Relaxed structures from a DFT study of the gas-phase oxidative addition Cu(acac) + CH3OH → CuH(CH3O)(acac); acac: acetylacetonate

They can include metastable forms and fragments. Learned potentials proposed many of the starting structures.

A free molecule (6 C, 1 Cu, 11 H and 3 O atoms, singlet), relaxed in ωB97X-D3(BJ):
21
pbc="F F F"
Cu -0.749 -0.059 1.13
C 2.765 1.149 -0.868
H 3.107 1.032 -1.905
H 2.718 2.219 -0.613
H 3.491 0.684 -0.184
C 1.408 0.532 -0.63
O 0.957 0.637 0.545
C 0.736 -0.109 -1.698
H 1.226 -0.136 -2.671
C -0.517 -0.709 -1.58
C -1.153 -1.368 -2.779
H -1.352 -2.424 -2.544
H -2.125 -0.889 -2.977
H -0.523 -1.303 -3.675
O -1.235 -0.77 -0.516
C -1.398 0.393 3.881
H -1.588 -0.66 4.16
H -2.373 0.891 3.721
H -0.905 0.885 4.738
O -0.527 0.523 2.782
H -1.964 -0.516 1.682

The reactants' complex (6 C, 1 Cu, 11 H and 3 O atoms, singlet), relaxed in ωB97X-D3(BJ):
21
pbc="F F F"
Cu 0.164 1.568 -0.403
C -1.063 -2.072 1.655
H -1.242 -1.671 2.665
H -2.048 -2.242 1.192
H -0.529 -3.029 1.734
C -0.311 -1.034 0.843
O -0.884 0.084 0.713
C 0.951 -1.4 0.308
H 1.281 -2.416 0.528
C 1.84 -0.63 -0.47
C 3.137 -1.273 -0.917
H 3.188 -1.245 -2.017
H 3.243 -2.311 -0.573
H 3.98 -0.675 -0.538
O 1.698 0.575 -0.862
C -2.351 3.182 -0.925
H -1.806 3.963 -1.472
H -2.669 2.399 -1.631
H -3.235 3.631 -0.444
O -1.458 2.661 0.064
H -1.885 1.935 0.549
